[optB88-vdW] ordered GeS1.25Te0.75 (Pm, No. 6): electronic density of states near the Fermi level (within about 0.4 eV) = 0.347 states/eV per atom
[rev-vdW-DF2] InB5P6 (Amm2, No. 38): electronic density of states near the Fermi level (within about 0.4 eV) = 0.090 states/eV per atom